When ZnGa₅TiN₇ [P1] is calculated with r²SCAN, the G-modulus is 93 GPa and the Young's modulus (Y) is 240 GPa.
When YRhO₃ [Cmcm] is calculated with r²SCAN, the volume per atom is 11.2 Å³/atom.
We ran r²SCAN on Sc₂GeS [R3̄m] and found that its magnetic moment per atom is 0.00 Bohr magnetons per atom.
When CoSbSe [Pmn2₁] is calculated with r2SCAN+D3, the E_f is -0.33 eV/atom.